First-principles data

compound & symmetry & functional & result \\
\hline
La4GeSb2Te & P2/m & r2SCAN+rVV10 & shortest La–Ge bond length 3.13 Å; shortest La–Sb bond length 3.19 Å; shortest La–Te bond length 3.25 Å \\
intermetallic NiRh$_{3}$Pt$_{4}$ & I4/mmm & r2SCAN meta-GGA & shortest Ni–Pt bond length 2.70 Å; shortest Rh–Pt bond length 2.70 Å; closest Rh–Rh contact distance 2.72 Å \\